First-principles data

[r2SCAN meta-GGA] InGaZnO4 (amorphous), O atom (bonded to 1 In, 1 Ga and 1 Zn; 3.92 Å from the defect) at an O vacancy holding two H (charge 0; as two H on metals; the missing O was bonded to 1 Ga and 2 Zn; nearest metals Zn at 1.5 Å, Zn at 2.7 Å, Zn at 2.8 Å, Zn at 3.5 Å and Ga at 3.5 Å) (remark: not checked against measurements; a learned potential made the glass; the structure isn't a minimum in HSE06; includes a lasting rearrangement of the glass; with the core hole its sign may differ): initial-state O 1s binding-energy shift (relative to its element's mean in the defect-free film) = -0.43 eV, initial-state O 1s binding-energy shift (relative to the same atom without the defect) = 0.24 eV
[r2SCAN meta-GGA] In-Ga-Zn oxide (amorphous, 1:3:6 metal atomic ratio), O atom (bonded to 1 Ga and 3 Zn; 3.07 Å from the defect) at an O vacancy (charge 0; the missing O was bonded to 1 Ga and 2 Zn; nearest metals Ga at 1.5 Å, Zn at 1.6 Å, Zn at 2.6 Å, Ga at 2.9 Å and Zn at 3.7 Å) (remark: not checked against measurements; a learned potential made the glass; includes a lasting rearrangement of the glass; with the core hole its sign may differ): initial-state O 1s binding-energy shift (relative to its element's mean in the defect-free film) = 0.22 eV, initial-state O 1s binding-energy shift (relative to the same atom without the defect) = -0.07 eV
[r2SCAN meta-GGA] In-Ga-Zn oxide (amorphous, 1:3:2 metal atomic ratio), O atom (bonded to 2 In, 1 Ga and 1 Zn; 3.69 Å from the defect) at interstitial H (charge -1; as a hydroxyl; nearest metals Zn at 2.6 Å, Ga at 2.6 Å, Ga at 2.7 Å, In at 3.3 Å and In at 3.3 Å) (remark: not checked against measurements; a learned potential made the glass; metals trap two of the electrons, and in HSE06 such forms are almost never as stable as charge +1; without the cell's charged background, about 0.2 eV higher per unit of positive charge; with the core hole its sign may differ): initial-state O 1s binding-energy shift (relative to its element's mean in the defect-free film) = -0.07 eV, initial-state O 1s binding-energy shift (relative to the same atom without the defect) = -0.29 eV
[r2SCAN meta-GGA] In-Ga-Zn oxide (amorphous, 2:1:1 metal atomic ratio), O atom (bonded to 4 In; 2.61 Å from the defect) at an O vacancy holding one H (charge -1; as H on metal; the missing O was bonded to 3 In and 1 Ga; nearest metals In at 1.8 Å, In at 2.4 Å, Ga at 2.6 Å, In at 3.5 Å and In at 3.6 Å) (remark: not checked against measurements; a learned potential made the glass; it may ionize in a larger cell; metals trap two of the electrons, and in HSE06 such forms are almost never as stable as charge +1; includes a lasting rearrangement of the glass; without the cell's charged background, about 0.2 eV higher per unit of positive charge; with the core hole its sign may differ): initial-state O 1s binding-energy shift (relative to its element's mean in the defect-free film) = 0.00 eV, initial-state O 1s binding-energy shift (relative to the same atom without the defect) = -0.40 eV
[r2SCAN meta-GGA] a-In-Zn-O (cation ratio In:Zn = 1:1), O atom (neighbours In at 2.08 Å (which has 5 O), In at 2.11 Å (5 O), In at 2.28 Å (6 O), In at 2.49 Å (6 O)), no defects, quench #1 (remark: not checked against measurements; a learned potential made the glass): initial-state O 1s binding-energy shift (relative to its element's mean in the defect-free film) = 0.15 eV
[r2SCAN meta-GGA] a-In-Zn-O (cation ratio In:Zn = 1:2), O atom (bonded to 3 In and 1 Zn; 2.97 Å from the defect) at an O vacancy (charge +2; the missing O was bonded to 3 In and 2 Zn; nearest metals Zn at 2.2 Å, In at 2.4 Å, In at 2.4 Å, Zn at 2.4 Å and In at 2.6 Å) (remark: not checked against measurements; a learned potential made the glass; without the cell's charged background, about 0.2 eV higher per unit of positive charge; with the core hole its sign may differ): initial-state O 1s binding-energy shift (relative to its element's mean in the defect-free film) = 0.81 eV, initial-state O 1s binding-energy shift (relative to the same atom without the defect) = 0.42 eV
[r2SCAN meta-GGA] a-In-Ga-O (cation ratio In:Ga = 1:1), O atom (of a hydroxyl; neighbours Ga at 1.91 Å (which has 5 O), Ga at 2.03 Å (5 O), In at 2.63 Å (7 O); H at 0.985 Å; 0.99 Å from the defect) at interstitial H (charge -1; as a hydroxyl; nearest metals Ga at 2.5 Å, Ga at 2.5 Å, Ga at 2.5 Å, In at 2.5 Å and Ga at 3.1 Å) (remark: not checked against measurements; a learned potential made the glass; metals trap two of the electrons, and in HSE06 such forms are almost never as stable as charge +1; includes a lasting rearrangement of the glass; without the cell's charged background, about 0.2 eV higher per unit of positive charge; with the core hole its sign may differ): initial-state O 1s binding-energy shift (relative to its element's mean in the defect-free film) = 0.43 eV, initial-state O 1s binding-energy shift (relative to the same atom without the defect) = 0.26 eV
[r2SCAN meta-GGA] amorphous In-Ga-Zn oxide (In:Ga:Zn = 1:1:4), interstitial H (charge -1) (remark: not checked against measurements; a learned potential made the glass; without the cell's charged background, about 0.2 eV higher per unit of positive charge; with the core hole its sign may differ; some sites include a lasting rearrangement of the glass; most sites probably have a lower form): initial-state O 1s binding-energy shift (averaged over the O within 4 Å of the defect, relative to the same atoms without it, mean over 16 sites) = -0.08 eV, initial-state O 1s binding-energy shift (averaged over the O within 4 Å of the defect, relative to the same atoms without it, lowest of 16 sites) = -0.20 eV, initial-state O 1s binding-energy shift (averaged over the O within 4 Å of the defect, relative to the same atoms without it, highest of 16 sites) = 0.10 eV
[r2SCAN meta-GGA] amorphous Ga2O3, O atom (bonded to 3 Ga; 3.59 Å from the defect) at an O vacancy holding two H (charge +2; as one H on metal and a hydroxyl; the missing O was bonded to 3 Ga; nearest metals Ga at 1.8 Å, Ga at 1.9 Å, Ga at 2.2 Å, Ga at 2.8 Å and Ga at 2.9 Å) (remark: not checked against measurements; a learned potential made the glass; without the cell's charged background, about 0.2 eV higher per unit of positive charge; with the core hole its sign may differ): initial-state O 1s binding-energy shift (relative to its element's mean in the defect-free film) = 0.13 eV, initial-state O 1s binding-energy shift (relative to the same atom without the defect) = 0.18 eV
[r2SCAN meta-GGA] a-Ga-Zn-O (cation ratio Ga:Zn = 1:1), O atom (neighbours Ga at 1.83 Å (which has 5 O), Ga at 1.88 Å (5 O), Zn at 1.93 Å (5 O); 3.88 Å from the defect) at interstitial H (charge -1; as H on metal; nearest metals Zn at 1.6 Å, Ga at 2.2 Å, Ga at 2.4 Å, Ga at 2.9 Å and Ga at 3.0 Å) (remark: not checked against measurements; a learned potential made the glass; usually not the lowest form at this charge; without the cell's charged background, about 0.2 eV higher per unit of positive charge; with the core hole its sign may differ): initial-state O 1s binding-energy shift (relative to its element's mean in the defect-free film) = -1.00 eV, initial-state O 1s binding-energy shift (relative to the same atom without the defect) = -0.25 eV
[r2SCAN meta-GGA] a-Ga-Zn-O (cation ratio Ga:Zn = 1:2), O atom (bonded to 1 Ga and 3 Zn; 3.32 Å from the defect) at an O vacancy (charge +2; the missing O was bonded to 2 Ga and 2 Zn; nearest metals Zn at 1.6 Å, Zn at 2.1 Å, Ga at 2.4 Å, Ga at 2.9 Å and Zn at 3.1 Å) (remark: not checked against measurements; a learned potential made the glass; includes a lasting rearrangement of the glass; without the cell's charged background, about 0.2 eV higher per unit of positive charge; with the core hole its sign may differ): initial-state O 1s binding-energy shift (relative to its element's mean in the defect-free film) = 0.27 eV, initial-state O 1s binding-energy shift (relative to the same atom without the defect) = -0.14 eV
[r2SCAN meta-GGA] In-Ga-Zn oxide (amorphous, 3:1:2 metal atomic ratio), O atom (bonded to 2 In and 2 Zn; 3.12 Å from the defect) at interstitial H (charge +1; as a hydroxyl; nearest metals Zn at 2.4 Å, In at 2.5 Å, Ga at 2.6 Å, Ga at 2.9 Å and In at 2.9 Å) (remark: not checked against measurements; a learned potential made the glass; includes a lasting rearrangement of the glass; without the cell's charged background, about 0.2 eV higher per unit of positive charge; with the core hole its sign may differ): initial-state O 1s binding-energy shift (relative to its element's mean in the defect-free film) = -0.08 eV, initial-state O 1s binding-energy shift (relative to the same atom without the defect) = -0.60 eV